First-principles data

AlCo2Fe2 (R-3m) | LDA | magnetic moment 1.41 μB/atom
Cu2BaSb2Se6 (P-1), V(Cu)^{×} center, supercell size: 33 atoms, reference: pure elements | HSE06 (remark: doubtful: it includes the strain energy of another functional's geometry) | formation energy 1.11 eV